[r2SCAN] Ta3H2 (C2/m, #12): permittivity at 633 nm (ε1) = 3.5, permittivity at 633 nm (ε2) = 22
[r2SCAN] YNiSi2 (R-3m, #166): permittivity at 633 nm (ε1) = 7.6, permittivity at 633 nm (ε2) = 16
[r2SCAN] HfZnGaAl (Pmmm, #47): permittivity at 633 nm (ε1) = 12, permittivity at 633 nm (ε2) = 20
[r2SCAN] FeNi2CuN (P4/mmm, #123): permittivity at 633 nm (ε1) = -1.5, permittivity at 633 nm (ε2) = 14